SnTe3 (P4/nmm), (100) surface, 8.8 Å film by MACE-MPA-0 (machine-learned potential) (remark: doubtful: the cells may differ in a second way, such as a distortion that only some of them made, so their differences needn't come from the stated change) → specific surface energy 0.17 J/m^2
ordered Ga<sub>0.75</sub>Al<sub>0.25</sub>Sb (#20), Sn<sub>Sb</sub> defect (next to 4 Ga), 1 out of 16 by LDA (remark: doubtful: it includes the strain energy of another functional's geometry) → substitution energy 0.54 eV
CdCl<sub>2</sub>OPb(001) surface (#14), film 8.9 angstroms in thickness by r2SCAN → specific surface energy 0.54 J/m^2
BaPt4Si4 (I4/m) by MACE-MPA-0 (machine-learned potential) → bulk modulus B<sub>0</sub> 137 GPa